Simulation summary

HSE run on heterostructure of Al2O3 on 4H-SiC with (0001) substrate orientation, O atom (bonded to 1 Si at 1.67 Å and 1 Al at 1.77 Å with an angle of 127°; 2.3 Å from the defect's centre; 0.9 Å into the amorphous Al2O3 from the interface at the Si face (0001) of 4H-SiC) at an O vacancy (charge +2; 2.9 Å into the amorphous Al2O3 from the interface at the Si face (0001) of 4H-SiC) in a stack (remark: one small model of the interface; includes a wider rearrangement of the stack; atoms move off their sites) finished: intrinsic-atomic-orbital (IAO) charge of O (ground state) = -0.88 e
HSE run on amorphous Al2O3 with an amorphous ZrO2 overlayer, O atom (bonded to 1 Al at 1.82 Å and 2 Zr at 2.09 to 2.11 Å; 2.4 Å from the defect's centre; at the interface) at an O vacancy (charge +1; spin moment 1 μB; 1.8 Å into the amorphous ZrO2 from the interface) in a stack (remark: one small model of the interface) finished: intrinsic-atomic-orbital (IAO) charge of O (ground state) = -0.83 e
HSE run on amorphous In3GaZn2O8 with an amorphous HfO2 overlayer, O atom (bonded to 1 W at 1.78 Å and 1 Ga at 1.90 Å with an angle of 133°; bonded to the added W; 2.4 Å into the amorphous In3GaZn2O8 from the interface) at W on In's site with added H (charge +4; 4.5 Å into the amorphous In3GaZn2O8 from the interface) in a stack (remark: one small model of the interface; includes a wider rearrangement of the stack) finished: intrinsic-atomic-orbital (IAO) charge of O (ground state) = -0.64 e
HSE run on SiO2/Si0.5Ge0.5(001) stack with the Si0.5Ge0.5 coherently strained to silicon, O atom (bonded to 2 Si at 1.60 to 1.64 Å with an angle of 145°; 3.2 Å from the defect's centre; 0.8 Å into the amorphous SiO2 from the interface) at a Si dangling bond (backed by two Si and one Ge, a model of the Pb1 centre) (charge -1; 0.7 Å into the Si0.5Ge0.5 from the interface) in a stack (remark: one small model of the interface; the alloy is an ordered stand-in) finished: intrinsic-atomic-orbital (IAO) charge of O (ground state) = -0.92 e
HSE run on amorphous HfO2 on amorphous SiO2, O atom (bonded to 1 Si at 1.62 Å and 1 Hf at 1.98 Å with an angle of 130°; 2.4 Å from the defect's centre; 1.5 Å into the amorphous SiO2 from the interface) at interstitial H (charge -1; 1.5 Å into the amorphous SiO2 from the interface) in a stack (remark: one small model of the interface) finished: intrinsic-atomic-orbital (IAO) charge of O (ground state) = -0.86 e
HSE run on Al2O3 on Al0.25Ga0.75N(0001), O atom (bonded to 2 Al at 1.82 to 1.84 Å and 1 Ga at 1.91 Å; 3.7 Å from the defect's centre; 0.9 Å into the amorphous Al2O3 from the interface at the Ga face (0001) of Al0.25Ga0.75N) at interstitial H (charge +1; 0.7 Å into the amorphous Al2O3 from the interface at the Ga face (0001) of Al0.25Ga0.75N) in a stack (remark: one small model of the interface; the glass has partly ordered; a bond of the stack has broken) finished: intrinsic-atomic-orbital (IAO) charge of O (ground state) = -0.85 e
HSE run on amorphous Al2O3 on amorphous In3GaZn2O8, O atom (bonded to 1 H at 1.00 Å, 1 Zn at 1.97 Å, 1 Ga at 2.02 Å and 1 In at 2.35 Å; bonded to the added H; 1.6 Å into the amorphous In3GaZn2O8 from the interface) at an O vacancy with added H (charge +3; 0.9 Å into the amorphous In3GaZn2O8 from the interface) in a stack (remark: one small model of the interface; includes a wider rearrangement of the stack; atoms move off their sites; the passivant doesn't stay bonded at the defect) finished: intrinsic-atomic-orbital (IAO) charge of O (ground state) = -0.85 e
HSE run on amorphous InGaZnO4 with an amorphous HfO2 overlayer, O atom (bonded to 1 Ga at 1.85 Å and 2 In at 2.12 to 2.20 Å; 4.6 Å from the defect's centre; 4.6 Å into the amorphous InGaZnO4 from the interface) at an O vacancy (charge 0; 0.9 Å into the amorphous InGaZnO4 from the interface) in a stack (remark: one small model of the interface) finished: intrinsic-atomic-orbital (IAO) charge of O (ground state) = -0.85 e
HSE run on HfO2/SiO2 gate stack on Si(110), O atom (bonded to 3 Hf at 2.02 to 2.29 Å; 2.5 Å from the defect's centre; 4.5 Å into the amorphous HfO2 from the SiO2/HfO2 interface nearest the channel's lower face) at an O vacancy (charge 0; 4.8 Å into the amorphous HfO2 from the SiO2/HfO2 interface nearest the channel's upper face) in a stack (remark: one small model of the interface) finished: intrinsic-atomic-orbital (IAO) charge of O (ground state) = -0.76 e
HSE run on SiO2/Al0.25Ga0.75N stack with interfaces on the polar Al0.25Ga0.75N faces, O atom (bonded to 1 Si at 1.60 Å and 1 Ga at 1.81 Å with an angle of 120°; 3.1 Å from the defect's centre; 0.9 Å into the amorphous SiO2 from the interface at the metal face (0001) of Al0.25Ga0.75N) at a Ga dangling bond (backed by three N) (charge 0; spin moment 1 μB; 0.5 Å into the Al0.25Ga0.75N from the interface at the metal face (0001) of Al0.25Ga0.75N) in a stack (remark: one small model of the interface) finished: intrinsic-atomic-orbital (IAO) charge of O (ground state) = -0.87 e
HSE run on Si(001) with an overlayer of Si4O5N2, O atom (bonded to 2 Si at 1.62 to 1.67 Å with an angle of 129°; 1.9 Å from the defect's centre; 5.2 Å into the amorphous Si4O5N2 from the other interface) at a Si dangling bond (backed by two N and one O) with added F (charge 0; 4.1 Å into the amorphous Si4O5N2 from the interface) in a stack (remark: one small model of the interface) finished: intrinsic-atomic-orbital (IAO) charge of O (ground state) = -0.90 e
HSE run on Hf0.5Zr0.5O2 (orthorhombic, (100) orientation) on SiO2 (amorphous), O atom (bonded to 1 N at 1.28 Å and 1 Hf at 2.06 Å with an angle of 135°; bonded to the added N; 0.2 Å into the amorphous SiO2 from the interface) at an O vacancy with added N (charge +5; 1.4 Å into the amorphous SiO2 from the interface) in a stack (remark: one small model of the interface; the alloy is an ordered stand-in; includes a wider rearrangement of the stack; atoms move off their sites) finished: intrinsic-atomic-orbital (IAO) charge of O (ground state) = -0.43 e
HSE run on HfO2/SiO2 on Si0.5Ge0.5(001) strained to Si, O atom (bonded to 1 Si at 1.59 Å and 1 Hf at 2.01 Å with an angle of 160°; 0.1 Å into the amorphous HfO2 from the SiO2/HfO2 interface nearest the channel's lower face) in a stack (remark: one small model of the interface; the alloy is an ordered stand-in) finished: intrinsic-atomic-orbital (IAO) charge of O (ground state) = -0.87 e
HSE run on amorphous SiO2 with an amorphous ZrO2 overlayer, O atom (bonded to 1 Si at 1.60 Å and 1 Zr at 2.00 Å with an angle of 102°; 2.3 Å from the defect's centre; 1.4 Å into the amorphous SiO2 from the interface) at interstitial H (charge -1; 2.5 Å into the amorphous SiO2 from the interface) in a stack (remark: one small model of the interface) finished: intrinsic-atomic-orbital (IAO) charge of O (ground state) = -0.86 e
HSE run on Ge(001)–GeO2 interface model 2, O atom (bonded to 2 Ge at 1.72 to 1.81 Å with an angle of 117°; 2.5 Å from the defect's centre; 3.2 Å into the amorphous GeO2 from the interface) at an O dangling bond (backed by one Ge) (charge -1; 4.4 Å into the amorphous GeO2 from the interface) in a stack (remark: one small model of the interface) finished: intrinsic-atomic-orbital (IAO) charge of O (ground state) = -0.85 e
HSE run on amorphous Al2O3 on (-201) β-Ga2O3, O atom (bonded to 3 Al at 1.76 to 1.84 Å; 2.2 Å from the defect's centre; 2.8 Å into the amorphous Al2O3 from the interface) at an O vacancy (charge +2; 4.4 Å into the amorphous Al2O3 from the interface) in a stack (remark: one small model of the interface; the glass has partly ordered) finished: intrinsic-atomic-orbital (IAO) charge of O (ground state) = -0.88 e